Q: What does r2SCAN on HSE06 geometries give for copper at the zinc position in zincite (zinc oxide) (charge +1, spin 1, about C1 symmetry, nucleus: Zn with 4 O at 1.95 to 2.04 Å, 3.21 Å from the atom with the most spin) (remark: the isotropic part lacks core polarization)?
A: The ⁶⁷Zn Fermi contact parameter a is -3.96 MHz and the ⁶⁷Zn anisotropic hyperfine constant b (A∥ = a + 2b) is 0.65 MHz.